Simulation summary

| crystal | symmetry | functional | mean distance from the I site to its first shell of neighbours [Å] |
|---|---|---|---|
| RbCrI3 (rubidium chromium iodide) | C2/m | DFT-HSE06 | 2.857 |
| AlI2Br | C2/m | HSE06+D3 | 2.585 |
| CsBrI6 | C2/m | DFT-PBEsol | 2.771 |
| CI2OS | P21/c | rVV10 | 2.431 |